Simulation summary

formula; space group; system; theory; remark; result
clean Cu(111); -; ordered monolayer of the phosphonic acid C6H6F9O3P (R-PO(OH)2 → RPO3H* + ½ H2, R = 1H,1H,2H,2H-perfluorohexyl); optB88-vdW on rev-vdW-DF2 geometries; "not checked against measurements; a small difference, which magnifies errors"; "reaction energy per added molecule (on going from 2.60 to 3.04 per nm², negative if favourable) -4.1 eV; reaction energy per added molecule (on going from 3.04 to 3.64 per nm², negative if favourable) -2.1 eV"
first transition state in the aqueous cleavage of the Si-C bond of Si(CH2SiH3)F2-CH2SiH3 (a cluster model of SiC or SiCO) by HF2⁻; -; "3 further explicit waters, etchant at 1 mol/L, associative path; at this point: Si-F forms"; B3LYP-D4/C-PCM; -; "Si-C distance (bond to the leaving group) 1.851 Å; magnitude of the imaginary frequency 121 cm-1; Si-F distance (forming bond) 2.297 Å; angle between the forming bond and the bond to the leaving group 82 degrees"
InGaZnO4; P2/m; F on O's site next to N on O's site, Ga and Zn ordered in rows, charge +1, spin 1/2, on the O site with 2 Ga and 2 Zn at a mean 2.03 Å and the O site with 3 In and 1 Zn at a mean 2.12 Å, about Cs symmetry; DFT-HSE06; -; "net spin on all the F atoms 0.01 electrons; net spin on all the Ga atoms -0.01 electrons; net spin on all the In atoms 0.00 electrons; net spin on all the N atoms 0.86 electrons; net spin on all the O atoms 0.13 electrons; net spin on all the Zn atoms 0.02 electrons"
pristine C54 TiSi2(001); -; "C atom (in CH3; bonded to 3 H, and to Si of the surface) of reacted InMe3 (split into C2H6In (on Si and Ti) and CH3 (on Si)), coverage 0.64 per nm²"; r²SCAN on r²SCAN+rVV10 geometries; "the thin slab distorts; the surface is metastable, as it has a lower form; other products may be lower"; "Bader charge of C (ground state) -0.65 e; Bader charge of C (with the core hole, counting its charge) -1.35 e; adsorbate's gain of Bader electrons with the core hole (which overstates the charge transfer) 0.47"
IrF(a) → Ir(a) + F(a) dissociation step on the Ir(211) facet; -; -; harmonic transition-state theory on rev-vdW-DF2; this method missed its lab check on barriers; "log10 of the forward rate constant in s⁻¹ (200 °C) 3.8; log10 of the forward rate constant in s⁻¹ (300 °C) 5.3; log10 of the forward rate constant in s⁻¹ (400 °C) 6.3; log10 of the backward rate constant in s⁻¹ (300 °C, per site at unit coverages) 9.2"
amorphous In-Ga-Zn oxide (In:Ga:Zn = 3:1:2); -; "O atom (neighbours Ga at 1.82 Å (which has 4 O), Zn at 1.92 Å (4 O), Zn at 1.94 Å (3 O); 3.19 Å from the defect) at interstitial H (charge -1; as H on metal; nearest metals Zn at 1.6 Å, In at 2.1 Å, Zn at 2.6 Å, Zn at 2.7 Å and Zn at 3.1 Å)"; HSE06 on r²SCAN geometries; "such values missed their lab check; a learned potential made the glass; usually not the lowest form at this charge"; "quadrupole coupling C_Q of ¹⁷O 4.19 MHz; field-gradient asymmetry η 0.73"
the aqueous cleavage of the Ga-N bond of Ga(OH)2(H2O)-NHGa(OH)2(H2O) (a cluster model of GaN) by two HF; -; 3 further explicit waters, etchant at 1 mol/L, its parts already together, a path on which the metal first binds the new group; ωB97M-V/C-PCM//B3LYP-D4; "this method missed its lab check; no saddle was found, so a constrained structure stands in for it; includes the metal's uptake of water; the metal may hold too few waters; forms with a further bridge, which can be much lower, were left out"; Gibbs energy of the third transition state relative to the separated reactants (Ga-N breaks and H transfer, 25 °C) -6.3 kJ/mol
In-Ga-Zn oxide (amorphous, 2:2:1 metal atomic ratio); -; "Zn atom (bonded to 4 O; 2.39 Å from the defect) at interstitial H (charge -1; as a hydroxyl; nearest metals Zn at 2.4 Å, Zn at 2.5 Å, In at 2.8 Å, In at 2.9 Å and In at 2.9 Å)"; LAK on r²SCAN geometries; "such values missed their lab check; a learned potential made the glass; metals trap two of the electrons, and in HSE06 such forms are almost never as stable as charge +1; includes a lasting rearrangement of the glass"; quadrupole coupling C_Q of ⁶⁷Zn 19.3 MHz
clean MgO(100); -; Hf atom (bonded to 4 Cl, and to O of the surface) of intact adsorbed HfCl4, coverage 0.71 per nm²; r²SCAN ΔSCF on r²SCAN+rVV10 geometries; "not checked against measurements; a bond of the surface opens; less sure, as electrons probably drifted into a level that the hole pulls down; less sure for a transition metal in a compound"; "core-level Hf 4f7/2 binding-energy shift (relative to Hf bonded to 4 Cl in gaseous HfCl4) -2.45 eV; final-state (screening) part of the Hf 4f7/2 shift (relative to Hf bonded to 4 Cl in gaseous HfCl4) -0.99 eV"
CaCu2Si2; I4/mmm; averaged over orientations, single crystal with fully diffuse surfaces; RPBE + a Boltzmann size-effect model; "not checked against measurements; its bulk resistivity comes from a calculation that missed its lab check"; "square-wire resistivity at 295 K (5 nm wide) 34.7 μΩ cm; square-wire resistivity at 295 K (10 nm wide) 21.9 μΩ cm; square-wire resistivity at 295 K (20 nm wide) 15.4 μΩ cm; square-wire resistivity at 295 K (50 nm wide) 11.6 μΩ cm"
CH2N(ads) → CH2(ads) + N(ads) on TiSi(210) (Si termination, b < c < a setting); -; -; r²SCAN+rVV10//rev-vdW-DF2; not checked against measurements; reaction energy (each species adsorbed separately) -0.46 eV
gaseous HO2; -; name: hydroperoxyl radical; CCSD(T)//ωB97X-D3(BJ); -; "adiabatic ionization energy 11.30 eV; adiabatic electron affinity 1.03 eV"
hydroxylated wurtzite ZnO(0001) (5.6 bridging OH/nm²); -; "surface O atom (bonded to Zn, and to Si of the adsorbate; accepting an H bond from O; 0.7 Å above the adsorbate-free surface's top heavy atom) beside reacted SiMe3Cl (split into C3H9Si (on O) and Cl (on Zn)), coverage 0.92 per nm²"; r²SCAN on r²SCAN+rVV10 geometries; "the slab has an unscreened polarization field; other products may be lower"; "Bader charge of O (ground state) -1.50 e; Bader charge of O (with the core hole, counting its charge) -0.87 e"
gas-phase dissociative ionization e⁻ + MoO2Me → MoO2 + CH3⁺ + 2 e⁻; -; -; CCSD(T)//ωB97X-D3(BJ); "not checked against measurements; some of this molecule's thresholds have a large triples correction"; thermochemical threshold energy at 0 K 12.83 eV
rhodium metal; Fm-3m, No. 225; freestanding 1.14 nm (100) film, 6 atomic layers, with 6.9 H atoms/nm² adsorbed in an ordered layer on the top face; DFT-r2SCAN; -; density of states at the Fermi level (per atom of the conductor) 1.28 states/(eV atom)
short-circuited MoN(0001)/Hf0.5Zr0.5O2(001)/MoN(0001) capacitor with a polar Pca2_1 film and Mo-terminated electrodes; -; 8 cation planes thick, ordered alloy, NiAs-type MoN strained to fit the film, abrupt single-domain model, polarization counted from cubic fluorite, at the interface that the polarization points toward; r²SCAN+rVV10; "not checked against measurements; the electrode is strained by up to 8.1%"; "areal density of contacts from the film's Hf to the electrode's Mo 15.1 per nm²; shortest length of contacts from the film's Hf to the electrode's Mo 2.91 Å; mean length of contacts from the film's Hf to the electrode's Mo 3.29 Å"